First-principles data

Task: estimate the DFT (r2SCAN) result for orthorhombic ordered Hf0.5Ti2.5GaO [Amm2] (remark: doubtful).
Answer: mean distance from the Hf site to its 2 nearest neighbours 2.206 Å